Computed values

LC-ωPBE-D3(BJ)/SMD//B3LYP-D4 gives H3O⁺-assisted cleavage of the Si–N bond by HF in water for the SiF3-NHCH3 cluster model of SiCN (associative reaction path, 1 M etchant as a preformed complex, 3 added explicit waters) (remark: this method missed its lab check) a Gibbs energy of the reactant complex relative to the separated reactants (25 °C) of 38.9 kJ/mol, a Gibbs energy of the first intermediate relative to the separated reactants (adduct, 25 °C) of -30.6 kJ/mol, a Gibbs energy of the second intermediate relative to the separated reactants (adduct, 25 °C) of -73.1 kJ/mol, a Gibbs energy of the third transition state relative to the separated reactants (Si-N breaks and H transfer, 25 °C) of 6.2 kJ/mol and a Gibbs energy of the product complex relative to the separated reactants (25 °C) of -109.8 kJ/mol.